Calculated properties

PET-MAD-S 1.6+D3(BJ) (machine-learned potential) gives PtNa2I2Br4 (No. 2) a shear modulus (VRH average) of 8.10 GPa, a Young's modulus (Voigt–Reuss–Hill average) of 21.06 GPa, an ω_max(Γ) of the simulation cell of 218.7 cm⁻¹, a mixing energy relative to Na2PtI6 and Na2PtBr6 in the R-3 structure of 8.313 meV/atom and a ν_VRH of 0.299.